Calculated properties

[ωB97M-V//r²SCAN+rVV10] otherwise H-passivated 4H-SiC(112̄0), reaction CH3* + H* → CH4(g) (recombinative desorption) at two bonded surface atoms (Si-CH3 and C-H), 1.07 nm² cell (remark: r2SCAN+rVV10 missed its lab check on barriers): ΔE‡ = 3.69 eV, E_b,rev referenced to the adsorbed products = 1.04 eV
[ωB97M-V//r²SCAN+rVV10 with a CCSD(T) cluster correction] Si₀.₅Ge₀.₅(100)-(2×1) with its dimer atoms each bearing one F, etch step (*Si)GeF3 + HF(g) → *SiH + GeF4(g) (HF breaking the last Ge-Si back bond; once the site has reacted with 2 F2), at a site where one Ge atom starts bonded to F at 1.70, F at 1.74, F at 1.75, Si at 2.38 Å, 1.22 nm² cell (remark: r2SCAN+rVV10 missed its lab check on barriers; one random arrangement of the alloy): ΔE‡ relative to the adsorbed state = 2.43 eV, E_TS relative to the separated reactants = 2.13 eV, reverse barrier height referenced to the adsorbed products = 2.66 eV, max_(i<j) (E_j − E_i) along the reaction path, including desorption = 2.43 eV